Computed values

Formula  System  Method  Remark  Result
dissociation step H₂(a) → 2 H(a) over Ru(0001) with an adlayer of 5.9 C₂H₅ per nm²  1.02 nm² cell  optB88-vdW//rev-vdW-DF2  the same calculation in rev-vdW-DF2 missed its lab check on clean surfaces' barriers; no saddle, as the path falls straight to the products  energy of the highest point on the proposed reaction path with respect to the isolated adsorbed products 0.93 eV
Al(iPr-amd) adsorbed on Al/Cu-terminated θ-CuAl2(101)  iPr-amd: N,N'-diisopropylacetamidinate  rev-vdW-DF2  -  q_Bader(ads) 0.54 e; ΔΦ_ads at an area of 1.88 nm² per adsorbate -0.83 eV; maximum harmonic vibrational wavenumber of the adsorbate 3095 cm-1
cubic gallium phosphide  O_P–Si_Ga pair, charge 0, atom: O with 1 Si at 1.62 Å and 1 Ga at 1.97 Å, part of the defect  PBEsol ΔSCF on r²SCAN geometries  such values missed their lab check; one k-point can split like atoms by about 0.3 eV  O 1s XPS chemical shift vs. O on the P site (q = +1) -0.46 eV
OH-terminated α-cristobalite SiO₂(101) with 4.9 single Si-OH groups per nm²  band of the torsion of OH bonded to Si (mixed with the Hf-C stretch of CH3 bonded to Hf; one mode per cell) at the reacting site after the step O-H* + Hf(MeCp)2Me(OMe) → O-Hf(MeCp)2Me* + MeOH, 1.6 nm² cell  DFT-PBEsol  not checked against measurements; the product may have lower forms; rough, from few k-points  IR band intensity per simulation cell (sum over both field directions parallel to the surface) 51 km/mol
am-Ta₂O₅ with a surface OH concentration of 4.7 per nm²  C atom (in C7H12HfNO; bonded to H, 2 C and Hf; one of 5 alike) of the adsorbed product of the step O-Hf(C5H5)(NMe2)2* + H2O → O-Hf(C5H5)(NMe2)(OH)* + HNMe2 (earlier: HfCp(NMe2)3 binds at O-H and loses NMe2 as HNMe2), coverage 0.79 per nm²  HSE06 ΔSCF on r²SCAN+rVV10 geometries  not checked against measurements; one small patch, and a learned potential made the glass; the surface is metastable, as it has a lower form; the product may have lower forms  shift in carbon 1s binding energy from that of carbon bonded to H, 2 C and Hf in gaseous cyclopentadienyltris(dimethylamido)hafnium -0.47 eV
sliding vdW homobilayer of GaSe (0° twist, initial stacking AbbA BccB, final stacking AbbA CaaC)  at -2% biaxial strain, sites lettered from the bottom, anions in capitals  optB86b-vdW  the same calculation in r2SCAN+rVV10 missed its lab check; sensitive to the choice of valence shells  Frenkel–Kontorova width of a shear-type domain wall 4.50 nm
the aqueous cleavage of the Si-O bond of Si(OH)3-OC(O)CH3 (a cluster model of deposited SiO2) by acid hydrolysis with H3O⁺  3 further explicit waters, etchant at 1 mol/L, associative path  ωB97M-V/SMD//B3LYP-D4  this method missed its lab check; probably too high, as the hydronium must stay beside the bond  maximum Gibbs energy rise from the reactants or any minimum to a later transition state at 25 °C 59.9 kJ mol⁻¹; log10 of the Eyring rate constant per bond (s⁻¹) at 25 °C and 1 M etchant 2.3; Eyring log(k_2/M⁻¹ s⁻¹) per bond at 25 °C and infinite dilution 2.3
reaction Ni(Me-amd)2* → Ni(Me-amd)* + Me-amd* on Ni/Si-terminated NiSi(111) precovered with 5.2 Cl per nm²  1.54 nm² cell, Me-amd: N,N'-dimethylacetamidinate  RPBE//rev-vdW-DF2  the layer rearranges into a higher form than its reference, and a lower one may exist; the saddle has no imaginary mode on a rigid slab; the surface itself rearranges; the search may have missed a lower arrangement of the layer  energy barrier for the surface reaction from the adsorbed initial state 0.03 eV